First-principles data

Ag2RbKCs2Sb2 [Pm] by SCAN (remark: doubtful: it includes the strain energy of another functional's geometry) -> alloy formation enthalpy from the Ama2 parent compounds CsRbAgSb and CsKAgSb -0.350 meV/atom